We ran PBE0 on alpha-lithium nitride (+1.5% biaxial strain in the (10-10) plane) and found that its calculated smallest valence-to-conduction band gap at the same k-point is 2.820 eV.